{"formula": "Ruddlesden-Popper Sr2ZrO4", "case": "ε_biax = +0.8% in the (001) plane", "xc": "r2SCAN", "hole conductivity effective mass (directional harmonic mean) [m_0]": 1.530, "strain energy per atom [meV/atom]": 1.408, "average of the two in-plane principal stresses (tension taken as positive) [GPa]": 2.033}
{"formula": "cubic Ag1 F6 In1 Rb2", "sg": "Fm-3m", "case": "using the Cs2AgInF6 cell parameters", "xc": "r2SCAN", "remark": "doubtful", "hole conductivity effective mass (directional harmonic mean) [m_0]": 2.140}
{"formula": "rhombohedral Sb1 Sc1 Se2 Te1", "sg": "R3m", "xc": "PBE+D3(BJ)", "hole conductivity effective mass (directional harmonic mean) [m_0]": 0.778, "G_H [GPa]": 22.35, "E_VRH [GPa]": 55.95, "C11 [GPa]": 82.71, "C12 [GPa]": 26.91}
{"formula": "trigonal Ca2NF (calcium nitride fluoride)", "sg": "P-3m1", "xc": "PBE", "remark": "doubtful", "hole conductivity effective mass (directional harmonic mean) [m_0]": 5.557}
{"formula": "rhombohedral Bi2 Ga1 O6 Sc1", "sg": "R-3", "case": "(0001) biaxial strain, ε_∥ = -3%, ε_⊥ = 0", "xc": "r2SCAN", "hole conductivity effective mass (directional harmonic mean) [m_0]": 1.487}
{"formula": "monoclinic B6 N5 P1", "sg": "Cm", "case": "ε_biax = -1.2% in the (001) plane", "xc": "GFN1-xTB (tight binding)", "remark": "doubtful", "hole conductivity effective mass (directional harmonic mean) [m_0]": 0.585}
{"formula": "orthorhombic YNbO4 (yttrium niobate)", "sg": "Cmmm", "xc": "PBEsol", "hole conductivity effective mass (directional harmonic mean) [m_0]": 2.228}
{"formula": "orthorhombic Ba3 O9 Ti2 Zr1", "sg": "Pmm2", "case": "at 4 GPa", "xc": "GLLB-SC", "remark": "doubtful", "hole conductivity effective mass (directional harmonic mean) [m_0]": 1.484}
{"formula": "Se3Cl2", "sg": "P21/c", "case": "-2.4% uniaxial strain along [100]", "xc": "SCAN", "remark": "doubtful", "hole conductivity effective mass (directional harmonic mean) [m_0]": 1.999}
{"formula": "monoclinic Ge3 N8 Si3", "sg": "Pm", "case": "-2.25% [010] uniaxial strain", "xc": "PBEsol", "remark": "doubtful", "hole conductivity effective mass (directional harmonic mean) [m_0]": 3.572}
{"formula": "Bi1 Ge1 S4 Sc1", "case": "isolated sheet", "xc": "PBEsol", "hole conductivity effective mass (directional harmonic mean) [m_0]": 0.446}
{"formula": "tetragonal Hf2 O8 Ti1 Zr1", "sg": "P-42m", "case": "ε_biax = +1.2% in the (001) plane", "xc": "PBEsol", "remark": "doubtful", "hole conductivity effective mass (directional harmonic mean) [m_0]": 2.378}